First-principles data

η-Zr₃Zn₃O; r2SCAN; magnetic moment: 0.0 μB per atom
Sr16MoSi7O32 (P1); r2SCAN0 (remark: the magnetic order is undecided); largest atomic moment: 0.87 μB; magnetisation: 0.03 T